DFT results

titanium platinum silicide TiPtSi2 [Pmn21], (100) slab, t_film = 6.1 Å | PBE | average nearest-neighbor distance ⟨dNN⟩: 2.511 Å | extent of the slab's atomic coordinates along the surface normal: 4.317 Å | min. internuclear distance: 2.443 Å
Ga2SeS [C2/m], freestanding sheet, 1-layer | r2SCAN+D3(BJ) | average nearest-neighbor distance ⟨dNN⟩: 2.366 Å | separation of the outermost nuclei along the surface normal: 4.823 Å | unit-cell edge length a: 3.674 Å | lattice constant b: 6.355 Å
YNbPd intermetallic [I4mm], (110) slab, t_film = 4.6 Å | PBEsol | average nearest-neighbor distance ⟨dNN⟩: 2.631 Å | extent of the slab's atomic coordinates along the surface normal: 3.065 Å | min. internuclear distance: 2.536 Å
WMo2 intermetallic [Fmmm], (100) slab, t_film = 6.3 Å | r2SCAN | average nearest-neighbor distance ⟨dNN⟩: 2.571 Å | extent of the slab's atomic coordinates along the surface normal: 4.447 Å | min. internuclear distance: 2.527 Å
Pb3Se2Te [C2/c], (010) slab, t_film = 13.2 Å | r2SCAN | average nearest-neighbor distance ⟨dNN⟩: 2.925 Å | extent of the slab's atomic coordinates along the surface normal: 11.70 Å | min. internuclear distance: 2.867 Å
TaC, (110) film, about 9 Å thick, with Hf for the outermost Ta | PBEsol | average nearest-neighbor distance ⟨dNN⟩: 2.182 Å | separation of the outermost nuclei along the surface normal: 7.807 Å | minimum distance d_min from a substitution site to any atom in the rest of the slab: 2.179 Å
GeBiSbSe4, freestanding sheet | PBE | average nearest-neighbor distance ⟨dNN⟩: 2.842 Å | separation of the outermost nuclei along the surface normal: 10.26 Å | unit-cell edge length a: 4.090 Å | mean Se–neighbor distance (3 nearest neighbors): 2.844 Å
gallium aluminum nitride GaAlN2 [R3m], (11-20) slab, t_film = 7.8 Å | PBEsol | average nearest-neighbor distance ⟨dNN⟩: 1.858 Å | extent of the slab's atomic coordinates along the surface normal: 6.408 Å | min. internuclear distance: 1.794 Å